Simulation summary

When SiO2 in Ima2 (+4.5% shear strain between [001] and [100]) is calculated with non-SCC DFTB (tight binding), the energy relative to the unstrained cell is 2.279 meV/atom and the shear stress is 0.967 GPa. We ran GFN1-xTB (tight binding) on AlB7N8 in Cmm2, #35 (-1% [100] uniaxial strain) and found that its energy relative to the unstrained cell is 1.855 meV/atom and its uniaxial stress, positive in tension is -5.843 GPa. When InGa2AlP4 in P-4m2, #115 (+4.5% [001] uniaxial strain) is calculated with DFT-PBEsol, the energy relative to the unstrained cell is 11.44 meV/atom and the uniaxial stress, positive in tension is 4.014 GPa. We ran PBE+D3 on PbGeCS in P3m1, #156 ((0001)-plane biaxial strain: -1%) and found that its energy relative to the unstrained cell is 3.039 meV/atom and its mean in-plane stress, positive in tension is -2.388 GPa. We ran MACE-MPA-0+D3(BJ) (machine-learned potential) on tantalum pentoxide (Ta2O5) in Cm, #8 (+1.5% [001] uniaxial strain) and found that its energy relative to the unstrained cell is 2.531 meV/atom and its uniaxial stress, positive in tension is 4.188 GPa. We ran PET-OMat-S (machine-learned potential) on TiW4 in Fmmm (+0.8% biaxial strain in the (001) plane) and found that its energy relative to the unstrained cell is 2.589 meV/atom and its mean in-plane stress, positive in tension is 3.130 GPa. When Pb2NbTiO6 in P4/mmm (+3.6% biaxial strain in the (110) plane, other dimensions held) is calculated with PET-OMat-S (machine-learned potential), the energy relative to the unstrained cell is 37.84 meV/atom and the mean in-plane stress, positive in tension is 11.65 GPa. When Li4BaN2 in I41/amd (+1% biaxial strain in the (110) plane) is calculated with PET-OMat-S (machine-learned potential), the energy relative to the unstrained cell is 0.756 meV/atom and the mean in-plane stress, positive in tension is 0.804 GPa. We ran SevenNet-0 (machine-learned potential) on HfZrCSe in R3m, #160 ((0001)-plane biaxial strain: +2.4%) and found that its energy relative to the unstrained cell is 13.96 meV/atom and its mean in-plane stress, positive in tension is 5.529 GPa. When trigonal tellurium in P3121, #152 (+2% [1-100] uniaxial strain) is calculated with r2SCAN+D4, the energy relative to the unstrained cell is 0.648 meV/atom and the uniaxial stress, positive in tension is 0.293 GPa. We ran PET-OMat-S (machine-learned potential) on In3AlNSb3 in Pmm2, #25 ((001)-plane biaxial strain: +0.5%) and found that its energy relative to the unstrained cell is 0.279 meV/atom and its mean in-plane stress, positive in tension is 0.310 GPa. We ran PBE+D3(BJ) on Hg2PI in R3m (-1.2% uniaxial strain along [11-20]) and found that its energy relative to the unstrained cell is 0.347 meV/atom and its uniaxial stress, positive in tension is -0.371 GPa. When Zn2GaAl3O8 in Cm, #8 (+2.4% (100) biaxial strain, out-of-plane dimension fixed) is calculated with SevenNet-0 (machine-learned potential), the energy relative to the unstrained cell is 14.74 meV/atom and the mean in-plane stress, positive in tension is 8.974 GPa. When MnCo in P-6m2, #187 (+3% [0001] uniaxial strain) is calculated with PET-MAD-S 1.6 (machine-learned potential), the energy relative to the unstrained cell is 11.76 meV/atom and the uniaxial stress, positive in tension is 12.63 GPa. We ran DFT-PBE on cubic barium zirconate ((110)-plane biaxial strain: +1.6%) and found that its energy relative to the unstrained cell is 6.529 meV/atom and its mean in-plane stress, positive in tension is 4.460 GPa. When w-boron nitride in P63mc, #186 (+2.4% (0001) biaxial strain, out-of-plane dimension fixed) is calculated with PBE+D4, the energy relative to the unstrained cell is 21.41 meV/atom and the mean in-plane stress, positive in tension is 23.39 GPa. When Bi3SbTe6 in Cm, #8 ((100)-plane biaxial strain: +1%) is calculated with GFN1-xTB (tight binding), the energy relative to the unstrained cell is 1.127 meV/atom and the mean in-plane stress, positive in tension is 0.591 GPa. We ran PBE+D3(BJ) on Sn4S7Se in P3m1 (+2.4% biaxial strain in the (0001) plane) and found that its energy relative to the unstrained cell is 10.79 meV/atom and its mean in-plane stress, positive in tension is 3.079 GPa. We ran CHGNet 0.3.0 (machine-learned potential) on Ta5SbAs3 in Cm (-1% biaxial strain in the (001) plane) and found that its energy relative to the unstrained cell is 0.960 meV/atom and its mean in-plane stress, positive in tension is -0.816 GPa. We ran PET-OMat-S (machine-learned potential) on nickel monoboride (NiB) in P63/mmc, #194 ((0001)-plane biaxial strain: +1%) and found that its energy relative to the unstrained cell is 2.057 meV/atom and its mean in-plane stress, positive in tension is 3.340 GPa. We ran DFT-PBE on YScSi2O7 in C2, #5 (+3% (010) biaxial strain, out-of-plane dimension fixed) and found that its energy relative to the unstrained cell is 23.06 meV/atom and its mean in-plane stress, positive in tension is 9.365 GPa. We ran DFT-PBEsol on β-Sn3N4 in P63/m (-4.5% uniaxial strain along [0001]) (remark: doubtful) and found that its energy relative to the unstrained cell is 25.06 meV/atom. We ran CHGNet 0.3.0 (machine-learned potential) on a two-dimensional crystal of CrPCl (+2% in-plane uniaxial strain perpendicular to the shortest lattice vector) and found that its energy relative to the unstrained cell is 0.759 meV/atom and its uniaxial stress, positive in tension is 0.226 N/m. When barium titanate (BaTiO3) in Amm2, #38 ((100)-plane biaxial strain: -1.2%) is calculated with SevenNet-l3i5 (machine-learned potential), the energy relative to the unstrained cell is 1.426 meV/atom and the mean in-plane stress, positive in tension is -1.467 GPa.